r²SCAN predicts that CuRh5Al9 (R3) (at 3 GPa) has a mean density of states in a window of roughly ±0.4 eV centred on E_F of 0.406 states/eV per atom.
LDA (VWN) predicts that USbBi (P4/nmm) (+3.6% biaxial strain in the (001) plane) has a mean density of states in a window of roughly ±0.4 eV centred on E_F of 2.460 states/eV per atom and a largest local magnetic moment (spin contribution) of 2.070 μB.